First-principles data

Crystal, Space group, Case, Functional, Result
orthorhombic MnThB₂, "Pnma, orthorhombic", (112)-oriented surface, DFT (r2SCAN), surface energy σ 1.57 J m-2
Fe3C-type Pt₃Si, -, (011)-oriented surface, "BEEF-vdW, on RPBE's structures", BEEF-vdW oxygen adsorption energy E_ads 0.42 eV; BEEF-vdW carbon adsorption energy E_ads 2.48 eV; E_ads(C) − E_ads(O) (BEEF-vdW) 2.07 eV
tetragonal AlW₂Ta, "P4/nmm, tetragonal", (001)-oriented surface, the study of adsorption in HSE06 (starting from r²SCAN's structures), DFT-HSE06 adsorption energy of atomic hydrogen -0.34 eV
Wadsley–Roth WNb₁₂O₃₃, -, -, DFT (r2SCAN), calculated bandgap 2.50 eV